DFT results

[HSE06 on r²SCAN geometries] a-InZnO (In:Zn = 2:1), O atom (neighbours In at 2.14 Å (which has 5 O), In at 2.23 Å (6 O), In at 2.30 Å (6 O), In at 2.33 Å (4 O); 2.84 Å from the defect) at an O vacancy with one H 3.3 Å away (charge 0; as H on metal; the missing O was bonded to 1 In and 2 Zn; the metals nearest to the vacant site are In at 2.0 Å, In at 2.0 Å, In at 2.6 Å, In at 2.7 Å and In at 3.8 Å) (remark: a learned potential made the glass; it may ionize in a larger cell; this form is never the stable one in HSE06): net s spin on the atom (in its PAW sphere) = 0.006 electrons, net p spin on the atom (in its PAW sphere) = 0.045 electrons